r2SCAN+rVV10 predicts that an N dangling bond (backed by three Si) near the interface of Si3N4 on Si(111) (5.2 Å into the amorphous Si3N4 from interface 1, total charge 0, reaction: N• + H2 → N-H + H) (remark: one path at one site in one model; not checked against measurements) has an energy of the transition state relative to the neutral passivated site alone and a free H atom of 0.14 eV and an energy of the final state relative to the neutral passivated site alone and a free H atom of -0.06 eV.
r²SCAN gives a dangling bond on an As atom bonded to two Ga and one Al, close to the interface of As-terminated GaAs(001) with Al$_2$O$_3$ (1.0 Å into the GaAs from interface 2, the lower As-terminated (001) face of GaAs against Al2O3, total charge 0, reaction: among the atoms of As• + HF, a step that breaks As-H and Al-F and forms As-H and Al-F) (remark: one path at one site in one model; a more direct path may be much lower; an end point may not be fully relaxed; more than one step, with one saddle converged; not checked against measurements) an energy of the transition state relative to the neutral passivated site alone and a free H atom of -1.15 eV.